DFT results

compound  symmetry  system  theory  remark  result  experimental value
intermetallic Ni3PdPt4Sn4  Cm  -  DFT (r2SCAN)  -  density of states within about 0.4 eV of the Fermi level 0.439 states/eV per atom  -
hafnium nitride Hf5N4  I4/m  (101) surface, 11.5 Å film  PET-OMAD-S (machine-learned potential)  -  surface energy 2.26 J/m²  -
LiYCu2P2  P-3m1  (10-10) surface, 6.8 Å film  DFT (r2SCAN)  -  density of states within about 0.2 eV of the Fermi level 0.109 states/eV per atom  -
intermetallic Ir4NiPd4  Imm2  -  DFT (PBEsol)  -  volume 13.9 Å³ per atom  -
iridium platinum germanide IrPtGe  F-43m  neutral Pt self-interstitial, 24-atom cell  rev-vdW-DF2  -  density of states within about 0.4 eV of the Fermi level 0.342 states/eV per atom  -
sodium lithium tantalum sulfide NaLiTa2S4  P-3m1  -  SevenNet-0 (machine-learned potential)  -  lowest optical phonon at the zone centre (negative if imaginary) 36.12 cm⁻¹  -
wolframite-type magnesium tungstate  -  La-for-W substitution, 1 in 8  DFT (PBEsol)  -  computed widest gap near the Fermi level 2.462 eV; computed gap between filled and empty levels 0.051 eV  undoped MgWO4 (wolframite, P2/c): band gap = 4.06 eV (direct, optical absorption)
intermetallic Ba2AgGa3  Fmmm  -  hybrid DFT (HSE06)  -  density of states within about 0.4 eV of the Fermi level 0.541 states/eV per atom  -
ThSi2-type yttrium disilicide  I41/amd  La-for-Y substitution, 1 in 10  hybrid DFT (HSE06)  -  substitution energy -0.28 eV  -
KIO2F2  Pca21  (100) surface, 12.4 Å film  r2SCAN+D4  -  computed band gap 4.64 eV  -
Ga4Fe6Si5Ge3  Amm2  -  DFT (r2SCAN)  -  mean distance from Ge to its 7 nearest neighbours 2.482 Å  -
AlRbPH(11-20) surface  P63mc  4.0 Å film  PET-OMat-S (machine-learned potential)  -  surface energy 0.35 J/m²  -
titanium selenide Ti2Se3  R-3c  (10-11) surface, 10.3 Å film  r2SCAN+D3(BJ)-ATM  -  electron affinity 5.07 eV  -
VFePtPd  I-4m2  neutral Pt vacancy, 32-atom cell  PBEsol+DMFT  -  largest lasting moment of a d shell in the paramagnet 2.426 μB; largest instantaneous moment of a d shell 2.696 μB  -
intermetallic SrCo2Ga2  I4/mmm  -  DFT (PBEsol)  -  formation energy -0.22 eV per atom  -
intermetallic VZn5Pt3  Imm2  -  HISS  doubtful: the cell isn't fully relaxed  computed band gap 0.00 eV  -